formula & symmetry & system & functional & result \\
\hline
ScPtPdIn & F-43m & - & PBEsol+DMFT & highest long-lived on-site d-electron moment in the paramagnetic (PM) phase 0.019 μB; largest instantaneous d-electron local moment 0.697 μB; m*/m_band 1.006 \\
TaVPt6 & Cmmm & - & PBEsol+DMFT & highest long-lived on-site d-electron moment in the paramagnetic (PM) phase 0.707 μB; largest instantaneous d-electron local moment 2.001 μB; m*/m_band 1.347 \\
Tl3VSe4 & I-43m & +1.5% biaxial strain in the (111) plane & PBEsol+DMFT & highest long-lived on-site d-electron moment in the paramagnetic (PM) phase 0.040 μB; largest instantaneous d-electron local moment 1.767 μB \\
Rb2NbSeCl5 & I4mm & - & PBEsol+DMFT & highest long-lived on-site d-electron moment in the paramagnetic (PM) phase 0.000 μB; largest instantaneous d-electron local moment 1.564 μB \\
Fe2PtPd & P4/mmm & - & PBEsol+DMFT & highest long-lived on-site d-electron moment in the paramagnetic (PM) phase 2.739 μB; largest instantaneous d-electron local moment 2.908 μB \\
D022 titanium trialuminide & I4/mmm & - & PBEsol+DMFT & highest long-lived on-site d-electron moment in the paramagnetic (PM) phase 0.152 μB; largest instantaneous d-electron local moment 1.669 μB; m*/m_band 1.137 \\
VMo2CrO6 & R3 & - & PBEsol+DMFT & highest long-lived on-site d-electron moment in the paramagnetic (PM) phase 0.446 μB; largest instantaneous d-electron local moment 1.866 μB; m*/m_band 1.483 \\
TaNi6In & P4/mmm & - & PBEsol+DMFT & highest long-lived on-site d-electron moment in the paramagnetic (PM) phase 0.039 μB; largest instantaneous d-electron local moment 1.030 μB; m*/m_band 1.271 \\
ZrFe5 & F-43m & - & PBEsol+DMFT & highest long-lived on-site d-electron moment in the paramagnetic (PM) phase 2.557 μB; largest instantaneous d-electron local moment 2.787 μB \\
SrCu2O3 & Cmmm & - & PBEsol+DMFT & highest long-lived on-site d-electron moment in the paramagnetic (PM) phase 0.794 μB; largest instantaneous d-electron local moment 0.920 μB \\
MoP (molybdenum phosphide) & Cmcm & - & PBEsol+DMFT & highest long-lived on-site d-electron moment in the paramagnetic (PM) phase 0.091 μB; largest instantaneous d-electron local moment 1.735 μB; m*/m_band 1.103 \\
CrTiCoSi & F-43m & - & PBEsol+DMFT & highest long-lived on-site d-electron moment in the paramagnetic (PM) phase 0.908 μB; largest instantaneous d-electron local moment 1.993 μB; m*/m_band 1.579 \\
Ti3Te2Se & R32 & - & PBEsol+DMFT & highest long-lived on-site d-electron moment in the paramagnetic (PM) phase 0.111 μB; largest instantaneous d-electron local moment 1.677 μB; m*/m_band 1.262 \\
CrCu3 & Pm-3m & - & PBEsol+DMFT & highest long-lived on-site d-electron moment in the paramagnetic (PM) phase 4.195 μB; largest instantaneous d-electron local moment 4.296 μB \\
ZrNb2C2 & Immm & - & PBEsol+DMFT & highest long-lived on-site d-electron moment in the paramagnetic (PM) phase 0.036 μB; largest instantaneous d-electron local moment 1.675 μB; m*/m_band 1.058 \\
Nb2Al & I4/mcm & - & PBEsol+DMFT & highest long-lived on-site d-electron moment in the paramagnetic (PM) phase 0.101 μB; largest instantaneous d-electron local moment 1.762 μB; m*/m_band 1.124 \\
ordered Ta0.5Nb0.5N & P-62m & - & PBEsol+DMFT & highest long-lived on-site d-electron moment in the paramagnetic (PM) phase 0.000 μB; largest instantaneous d-electron local moment 1.566 μB; m*/m_band 1.037 \\
SrTiO3 (strontium titanate) & R-3 & - & PBEsol+DMFT & highest long-lived on-site d-electron moment in the paramagnetic (PM) phase 0.053 μB; largest instantaneous d-electron local moment 1.165 μB \\
ZrMoSe3Te & P3m1 & - & PBEsol+DMFT & highest long-lived on-site d-electron moment in the paramagnetic (PM) phase 0.235 μB; largest instantaneous d-electron local moment 1.895 μB; m*/m_band 1.163 \\
Ti2GaAl3 & Cmmm & - & PBEsol+DMFT & highest long-lived on-site d-electron moment in the paramagnetic (PM) phase 0.141 μB; largest instantaneous d-electron local moment 1.645 μB; m*/m_band 1.155 \\
Ni2AuCd & P4/mmm & - & PBEsol+DMFT & highest long-lived on-site d-electron moment in the paramagnetic (PM) phase 0.225 μB; largest instantaneous d-electron local moment 0.961 μB; m*/m_band 1.940 \\
β1-trinickel silicide & - & - & PBEsol+DMFT & highest long-lived on-site d-electron moment in the paramagnetic (PM) phase 0.074 μB; largest instantaneous d-electron local moment 1.002 μB; m*/m_band 1.480 \\
ZrNiGe & P4/nmm & - & PBEsol+DMFT & highest long-lived on-site d-electron moment in the paramagnetic (PM) phase 0.117 μB; largest instantaneous d-electron local moment 1.006 μB; m*/m_band 1.309 \\
Mn3ZnC & Pm-3m & +2.4% biaxial strain in the (110) plane, other dimensions held & PBEsol+DMFT & highest long-lived on-site d-electron moment in the paramagnetic (PM) phase 3.015 μB; largest instantaneous d-electron local moment 3.296 μB \\